DFT results

formula & symmetry & case & method & remark & result \\
\hline
Ba$_{3}$CuAu$_{2}$ & Pnma, No. 62 & - & r2SCAN+rVV10 & - & bulk modulus K 30 GPa \\
AgHg$_{2}$GaS$_{4}$ & I$\bar{4}$, No. 82 & non-spin-polarized & r2SCAN+rVV10 & - & atomic volume 23.3 Å^3/atom \\
Cu$_{2}$ZnGeTe$_{3}$S & Cm, No. 8 & - & r2SCAN meta-GGA & - & shear modulus 28 GPa; elastic modulus 73 GPa \\
Sb$_{3}$Te$_{2}$ & P$\bar{3}$m1, No. 164 & (10$\bar{1}$1) surface plane & r2SCAN meta-GGA & perhaps lowered by a distortion & surface formation energy 0.34 J m-2 \\
TaRuSi & P$\bar{6}$2m, No. 189 & non-spin-polarized & r2SCAN meta-GGA & - & atomic volume 14.6 Å^3/atom \\
weberite-type La3TaO7 & Cmcm & interstitial B & r2SCAN meta-GGA & - & B binding energy (one added atom) -3.25 eV; volume change on inserting one B atom 23.8 Å^3; change in total magnetic moment of the cell on adding one B atom 1 Bohr magnetons \\
Ba$_{5}$Sc$_{6}$O$_{14}$ & Cmc2$_{1}$, No. 36 & Al$_{\mathrm{i}}$ center & the study of a defect (r2SCAN, against HSE06's band edges, with one trapped carrier's self-interaction removed) & - & E$_{f}$(defect) at E$_{F}$ = (E$_{V}$ + E$_{C}$)/2 for the most favorable chemical potentials -2.53 eV; ΔE$_{f}$ of the interstitial (E$_{F}$ at mid-gap, μ of the pure element) -3.44 eV \\
Ba$_{5}$BeIr$_{4}$O$_{18}$ & P1, No. 1 & - & r2SCAN meta-GGA & - & ρ$_{calc}$ 6.78 g/cc; energy of cohesion 5.12 eV per atom \\
ScInO$_{3}$ & R$\bar{3}$, No. 148 & start: r²SCAN & GW (G0W0 from r2SCAN) & - & calculated energy band gap 5.32 eV \\
Sc$_{2}$ZrCo & Cmcm, No. 63 & - & r2SCAN meta-GGA & - & shear modulus 30 GPa; elastic modulus 81 GPa \\
Ba$_{4}$HfO$_{6}$ & R$\bar{3}$c, No. 167 & temperature: 300, carriers: electrons, doping: 19 & AMSET in r2SCAN with spin-orbit coupling & - & electron mobility at 300 K (AMSET) 2 cm²/Vs; AMSET thermopower at n = 10¹⁹ cm⁻³ and T = 300 K -388 μV/K; maximum n-type power factor at 300 K (AMSET) 9.7 μW/(cm K²) \\
Ag$_{2}$HgGeSeS$_{3}$ & Pmn2$_{1}$, No. 31 & - & HSE06 hybrid DFT & - & calculated direct gap E$_{g}$^dir 1.10 eV \\
KTlS$_{3}$ & Cmc2$_{1}$, No. 36 & - & r2SCAN+rVV10 & - & ρ$_{calc}$ 4.34 g/cc; decomposition energy (negative if stable) 15 meV atom⁻¹; energy of cohesion 3.11 eV per atom \\
SrY2O4 & Pnma & Mg on Y's site & the study of a defect (r2SCAN, against HSE06's band edges, with one trapped carrier's self-interaction removed) & - & E$_{f}$(defect) at E$_{F}$ = (E$_{V}$ + E$_{C}$)/2 for the most favorable chemical potentials 0.33 eV \\
rock-salt LaBi & - & - & r2SCAN+rVV10 & - & ρ$_{calc}$ 7.94 g/cc; energy of cohesion 4.69 eV per atom; density of states at the Fermi level 0.078 per eV per atom \\
orthorhombic CaTiO3 & Pnma & face: (0 1 0) & a search for surface states (r2SCAN) & - & calculated energy range of the band gap covered by surface states 1.06 eV; calculated intrusion of filled surface bands into the bulk gap 1.06 eV; calculated extent of unoccupied surface states into the band gap 0.00 eV \\
Ba$_{3}$SiO$_{5}$ & I4/mcm, No. 140 & V$_{\mathrm{Ba}}^{×}$ center & r2SCAN+rVV10 & unsure & net moment change per monovacancy (ΔM$_{vac}$) 0.00 Bohr magnetons \\
Y$_{3}$Cu$_{2}$Ga$_{9}$ & Immm, No. 71 & - & r2SCAN meta-GGA & - & bulk modulus K 88 GPa \\
PrNbO$_{4}$ & C2/c, No. 15 & - & HSE06 hybrid DFT & - & ρ$_{calc}$ 6.04 g/cc; decomposition energy (negative if stable) -93 meV atom⁻¹ \\
TaIrTe4 & Pmn21 & - & r2SCAN+D4 & - & atomic volume 27.0 Å^3/atom \\
TiNF & Pmmn & - & HSE06 hybrid DFT & - & calculated energy band gap 1.74 eV \\
AlTi$_{2}$V$_{2}$N$_{3}$ & P6$_{3}$/mmc, No. 194 & (0001) surface plane & the study of adsorption in HSE06+D4 (starting from r2SCAN's structures) & - & ΔE$_{ads}$ of Cl (HSE06-D4) -3.02 eV \\
Mg5ZnO6 & C2/m & (10-1) surface & r2SCAN meta-GGA & - & electron affinity E$_{ea}$ calculated with a semilocal XC functional 0.65 eV; ionization potential (semilocal DFT) 5.15 eV \\
Ba2MgTeO6 & Fm-3m & (311) surface & r2SCAN+rVV10 & - & surface formation energy 1.55 J m-2 \\
Ag16ZnB15Se32 & I-4 & - & r2SCANh & - & ΔH$_{f}$ -0.17 eV per atom \\
Zr$_{6}$C$_{5}$ & C2/m, No. 12 & - & DFT (PBEsol) & - & bulk modulus K 197 GPa \\
Ti$_{3}$Pd$_{4}$ & Cmcm, No. 63 & - & r2SCAN meta-GGA & the magnetic order is undecided & magnetic moment 0.00 μB per atom \\
MnGaGe & P4/nmm, No. 129 & - & r2SCAN+rVV10 & - & atomic volume 15.7 Å^3/atom \\
Mn$_{4}$Rh$_{2}$As$_{3}$ & Amm2, No. 38 & double counting: fixed, kelvin: 600 & r2SCAN+DMFT at 600 K with a fixed double counting & - & proportion of states on the magnetic ions at the poorer edge of the DMFT band gap, defined as 0 if the gap is absent or set by a broad band 0.00 % \\
La2W19O57 & P-1 & - & r2SCAN meta-GGA & - & ΔH$_{f}$ -2.43 eV per atom \\
Pr$_{3}$Sn & Pm$\bar{3}$m, No. 221 & - & r2SCAN meta-GGA & - & ρ$_{calc}$ 7.24 g/cc; decomposition energy (negative if stable) 21 meV atom⁻¹; density of states at the Fermi level 1.24 per eV per atom \\
GaAl3P4 & P-43m & - & r2SCAN meta-GGA & - & ΔH$_{f}$ -0.69 eV per atom \\